First-principles data

At the GGA-PBEsol level, BeMnS2 (I-42d) (at 3 GPa) shows a magnetic moment of 0.00 μB/atom. At the GGA-PBEsol level, Ga2Al5P7 (No. 160) (under uniaxial strain of -1% in the [11-20] direction) shows a hole mass (harmonic mean over directions) of 0.336 m_e, an energy relative to the unstrained cell of 0.848 meV/atom and a uniaxial stress, positive in tension of -1.297 GPa. According to PET-OMAD-S (machine-learned potential), Ga5P2AsSb2 (No. 44) has a formation energy of -0.23 eV/atom. According to r2SCAN+D3(BJ), Sn2V2SSe7 (No. 156) (cell parameters taken from Ti2V2SSe7) has a mean distance to the nearest neighbour of 2.567 Å and a mean distance from the Sn site to its 6 nearest neighbours of 2.664 Å.